Computed values

| Crystal | Space group | Case | Method | Remark | Result |
|---|---|---|---|---|---|
| antiperovskite AlLa3N | Pm-3m | - | GGA-PBE | - | Poisson's ratio νH in the Hill approximation 0.233; longitudinal wave speed cL in a polycrystal 4.718 km/s; shear sound speed (polycrystalline) 2.786 km/s; elastic Debye temperature θD 306.6 K |
| orthorhombic AgMo | Cmme | - | GGA-PBEsol | - | heat of formation 0.2 eV atom⁻¹ |
| orthorhombic B2CoPt | Pmn21 | - | MACE-MPA-0 (machine-learned potential) | - | Voigt–Reuss–Hill shear modulus 63.57 GPa; VRH-averaged elastic modulus E 172.2 GPa |
| CsLiCoF4 | P4/mmm | - | PET-OMat-S (machine-learned potential) | not the ground state | elastic stiffness constant C44 0.77 GPa; Poisson's ratio νH in the Hill approximation 0.382 |
| Si3GeAs4SeO | P1 | - | GGA-PBE | - | reciprocal of the direction-averaged inverse hole effective mass 0.287 m_0 |
| rhombohedral CdO6Si2Zn | R3 | +4.5% biaxial strain in the (0001) plane, other dimensions held | PBE+D3(BJ) | doubtful | reciprocal of the direction-averaged inverse hole effective mass 2.180 m_0 |
| ZrTaSi2 | Pmmm | - | GGA-PBE | - | average volume per atom 17 Å³/atom |
| monoclinic Al3InP4 | Pm | at 1 GPa | GGA-PBEsol | - | average volume per atom 21 Å³/atom |
| rutile-type tantalum dioxide | - | - | WC | - | density of states within about 0.2 eV of the Fermi energy 0.395 states/eV per atom |
| NaFeNbO4 | P4322 | - | PBE+U | - | average volume per atom 13 Å³/atom |
| cubic TiO2 (titania) | Fd-3m | - | GGA-PBE | doubtful | lowest q = 0 optical phonon frequency ν_opt (minus sign if imaginary) 29.68 cm^-1 |
| orthorhombic AuSi4 | Ccce | at 10 GPa | GGA-PBEsol | - | cell length a 5.468 angstrom; unit-cell parameter b 9.860 angstrom; c lattice constant 5.507 angstrom; density ρ 6.920 g/cm³; average nearest-neighbor distance 2.387 angstrom; shortest Si nearest-neighbour distance 2.359 angstrom |